DFT results

Ir (iridium) (Fm-3m), suspended 1.69 nm diameter [110]-oriented nanowire, 43 atoms/cell | PBEsol + non-self-consistent spin-orbit coupling on rescaled r2SCAN geometries | N(E<sub>F</sub>) 1.16 states/(eV atom)
Si<sub>3</sub>N<sub>4</sub> (amorphous, 4.3 NH<sub>2</sub> + 4.3 NH per nm²), C atom (in C6MoO6; bonded to O and Mo; 4.0 Å above the adsorbate-free surface's top heavy atom) of reacted Mo(CO)6 (turned into C6H2MoNO6 (with NH2 from the slab, on Si)), adsorbed at an areal density of 0.86/nm² | r2SCAN on r2SCAN+rVV10 geometries (remark: one small patch, and a learned potential made the glass; the surface is metastable, as it has a lower form; other products may be lower) | C Bader charge (ground state) 0.85 e | Q<sub>Bader</sub> of C (final state, incl. core-hole charge) 0.31 e | increase in the adsorbate's Bader electron population with the core hole (an overestimate of the charge transfer) 0.14